DFT results

1. trigonal AuNi2InSn4 in P-3m1, #164: HSE12 calculated bandgap 0.0 eV
2. C10H10Cl4N2Pt in C2/m, at 1.5 GPa: HSE06+D3(BJ) calculated bandgap 2.1 eV
3. monoclinic WV2SnS8 in P2/m, #10: rVV10 calculated bandgap 0.0 eV
4. CrCo3 in I4/mmm, +1% biaxial strain in the (001) plane: r2SCAN calculated bandgap 0.0 eV
5. orthorhombic CuGa2Te4 in Fmm2, #42: r2SCAN+rVV10 calculated bandgap 0.0 eV
6. trigonal SbI3 (antimony(III) iodide) in P-31m, #162, on the lattice of RuI3: HSE06 calculated bandgap 1.5 eV [observed: unstrained SbI3 (R-3): band gap = 2.3 eV]
7. orthorhombic Ta3W3Cr2 in Immm, #71: r2SCAN+rVV10 calculated bandgap 0.0 eV
8. orthorhombic RhCu6 in Fmmm, #69: PBEsol calculated bandgap 0.0 eV